1. ZrPt2Si2 in P4/nmm, (100) surface, 7.8 Å film: HSE06 work function 4.5 eV
2. MoVTe₄ in Cm, 2D sheet, 2-layer-thick film: rVV10 (remark: doubtful) work function 4.9 eV
3. rock-salt GaN in Fm-3m, (110) surface, 7.5 Å film: r²SCAN work function 4.8 eV; vs experiment: GaN (P63mc): work function 4.1 eV
4. FeB-type ZrGe, (110) surface plane, 3.4 Å thick film: r²SCAN work function 3.7 eV
5. Ni₂AuSn₂ in P3m1, (11-20) surface plane, 6.4 Å thick film: r2SCAN+rVV10 work function 4.7 eV
6. Pd7SnGe2 in I4/mmm, (100) surface, 6.0 Å film: PBEsol work function 4.6 eV
7. WPtAu in P4/nmm, (110) surface plane, 9.8 Å thick film: optB88-vdW work function 5.2 eV
8. CoNiCu₂ in R3m, (11-20) surface plane, 6.2 Å thick film: HSE06 work function 4.2 eV
9. LaNi2Si2 in P4/nmm, (100) surface, 8.1 Å film: r2SCAN+rVV10 work function 3.9 eV
10. LaZn₄ in Cmcm, (100) surface plane, 12.5 Å thick film: r2SCAN+SOC work function 3.7 eV
11. MnRh₂Ga in Fm-3m, (110) surface plane, 4.2 Å thick film: r²SCAN work function 4.7 eV
12. TaNb₂C₃ in P4/nmm, (100) surface plane, 6.3 Å thick film: PBEsol work function 4.1 eV
13. CuGe₂P₃ in Imm2, (100) surface plane, 7.6 Å thick film: PBEsol work function 5.1 eV
14. Zr2Mo3Si4 in P21/c, (010) surface, 6.7 Å film: AM05 work function 3.3 eV
15. HfRhCuZn in F-43m, (110) surface plane, 10.9 Å thick film: r²SCAN work function 4.3 eV
16. ZrPd₂Al₅, slab cut parallel to the (100) plane, roughly 10 angstroms thick, using the ordered phase's crystallographic axes: HISS work function 4.6 eV
17. VW in Cmmm, (100) surface plane, 13.8 Å thick film: r2SCAN+D3(BJ)-ATM work function 3.7 eV
18. Sb3Te2 in R-3m, (10-11) surface, 10.9 Å film: PBEsol work function 4.6 eV
19. WPtCu in P4/nmm, (100) surface plane, 6.9 Å thick film: r2SCAN+rVV10 work function 4.8 eV
20. IrRh₂Pt in R-3m, (11-20) surface plane, 6.8 Å thick film: MS0 work function 4.8 eV
21. LaNiRuGe₂ in I-4m2, (100) surface plane, 10.2 Å thick film: HSE06 work function 3.6 eV
22. ordered CdS₀.₆Se₀.₄ in Immm, (100) surface plane, 5.8 Å thick film: HSE06 (remark: doubtful: this k-mesh is coarse for a metal) work function 5.1 eV
23. YRh₂GaSi in P4/nmm, (100) surface plane, 4.1 Å thick film: PBEsol work function 4.2 eV
24. YIrSn in Pnma, (001) surface, 4.0 Å film: r²SCAN work function 3.1 eV
25. TaGeTe₄, 2D sheet: PBEsol work function 4.5 eV
26. Zr2MoB6 in P6/mmm, (10-10) surface, 18.6 Å film: LDA work function 4.5 eV
27. Cu3In2 in P-3m1, (0001) surface, 21.5 Å film: r2SCAN+rVV10 work function 4.1 eV
28. Sc5PtAu4 in P4/mmm, (110) surface, 9.4 Å film: MGGAC work function 3.7 eV
29. SrAl₂As₂ in P6₃/mmc, (11-20) surface plane, 6.0 Å thick film: vdW-DF2 work function 4.2 eV
30. Zr2ZnC, (001) film, about 9 Å thick (on the ordered crystal's own axes): SG4 work function 3.7 eV
31. TaPt₂Si₃, slab cut parallel to the (010) plane, around 9 Å in thickness, indices relative to the ordered structure's axes, outermost Ta exchanged for Hf: PBEsol work function 3.9 eV
32. Co4Ni5 in I4/mmm, (100) surface, 7.4 Å film: r2SCAN+rVV10 work function 4.6 eV